Calculated properties

compound & symmetry & system & functional & remark & result \\
\hline
lead selenide (PbSe) & P63/mmc & (11-20)-oriented surface, 4.2 Å film & mTASK & - & IP 4.9 eV \\
As3In7P4 & R3m & cadmium incorporated on the indium sublattice (Cd_In) (site 1 of 7), 1 in 21 & r²SCAN & doubtful & calculated largest energy gap near the Fermi level 0.268 eV \\
Ti6Ir7Al16 & Fm-3m & As substituting for Al (13-fold site), 1 in 16 & GGA-PBEsol & - & ΔE_sub 1.3 eV \\
AgAl & Fd-3m & (001) surface, 10.0 Å film & HSE & - & work function φ 4.4 eV \\
iron chromium selenide (FeCr2Se4) & C2/m & (110)-oriented surface, 10.2 Å film & HSE & - & highest spin moment of any atom 3.367 μ_B \\
intermetallic Ba5Sr5Mg2 & C2/m & neutral barium vacancy (V_Ba) (next to 4 Ba and 8 Sr), 36-atom cell & r²SCAN+D3(BJ) & - & electronic DOS in a window of about ±0.4 eV centered on the Fermi energy 1.312 states/eV per atom \\
yttrium platinum germanide (YPt4Ge) & Pmma & (001)-oriented surface, 20.5 Å film & HSE & - & calculated band gap 0.0 eV \\
cadmium mercury selenide (Cd4HgSe5) & I-4m2 & (100)-oriented surface, 4.3 Å film & HSE & - & IP 6.1 eV \\
intermetallic Y2ZnIn & - & slab model of the (110) surface, about 10 Å thick, with Pb for the outermost In & DFT-LDA & - & electronic DOS in a window of about ±0.2 eV centered on the Fermi energy 0.681 states/eV per atom \\
intermetallic CrIr4Rh2Pd & P-4m2 & - & TASK & doubtful & magnetization M 0.0 μB per atom \\
Ag2Cu7 & P-31m & (11-20) surface, 4.6 Å film & r²SCAN & - & nearest-neighbor distance averaged over all atoms 2.471 angstrom; extent of the slab's atomic coordinates along the surface normal 3.305 angstrom; shortest interatomic distance d_min 2.423 angstrom \\
tantalum vanadium carbide (TaV5C6) & C2/m & - & GGA-PBEsol & - & bulk elastic modulus 325 GPa \\